* gaseous Sn(OEt)4⁺, doublet, rearranged, cation of: tetraethoxotin: ωB97X-D3(BJ) distance between the closest pair of tin and oxygen atoms 1.901 Å